{"compound": "zinc-blende SiGe", "system": "Fe-on-Si substitution (Fe_{Si}), an ordered alloy, charge -2, spin 2, about Td symmetry, nucleus: Ge with 4 Si at 2.40 Å, 9.09 Å from the atom with the most spin, mean of 12 alike", "method": "HSE06", "remark": "the isotropic part lacks core polarization", "principal ⁷³Ge hyperfine value (smallest in size) [MHz]": 1.18, "principal ⁷³Ge hyperfine value (middle in size) [MHz]": 1.23, "principal ⁷³Ge hyperfine value (largest in size) [MHz]": 1.23}
{"compound": "hexagonal GeO2", "system": "N-N pair (N_{O}–N_{O}), charge -1, spin 1/2, about C1 symmetry, nucleus: Ge with 3 O at 1.74 to 1.77 Å and 1 N at 1.81 Å, 1.81 Å from the atom with the most spin", "method": "HSE06", "remark": "this charge is never the stable one; the isotropic part lacks core polarization", "principal ⁷³Ge hyperfine value (smallest in size) [MHz]": 21.1, "principal ⁷³Ge hyperfine value (middle in size) [MHz]": 22.2, "principal ⁷³Ge hyperfine value (largest in size) [MHz]": 23.3}
{"compound": "hexagonal La2O3", "space_group": "P-3m1, no. 164", "system": "Y-Ge pair (Y_{La}–Ge_{La}), charge 0, spin 1/2, about Cs symmetry, nucleus: Ge with 4 O at 1.88 to 1.93 Å, part of the defect and with the most spin", "method": "HSE06", "remark": "this charge is never the stable one; the isotropic part lacks core polarization", "principal ⁷³Ge hyperfine value (smallest in size) [MHz]": -693, "principal ⁷³Ge hyperfine value (middle in size) [MHz]": -693, "principal ⁷³Ge hyperfine value (largest in size) [MHz]": -731}